| formula | functional | Eckart tunneling correction factor for the highest transition state at 100 °C | Eckart tunneling correction factor for the highest transition state at 200 °C | Eckart tunneling correction factor for the highest transition state at 300 °C | Eckart tunneling correction factor for the highest transition state at 400 °C |
|---|---|---|---|---|---|
| homogeneous gas-phase protolytic reaction between B(CH3)3 and N2H4 producing B(CH3)2(NHNH2) and CH4 | ωB97M-V//ωB97X-D3(BJ) | 5.8 | 2.6 | 1.9 | 1.6 |
| gas-phase oxidative addition of H2S to PtCl2(CO) to form PtH(SH)Cl2(CO) | ωB97M-V//ωB97X-D3(BJ) | 1 | 1 | 1 | 1 |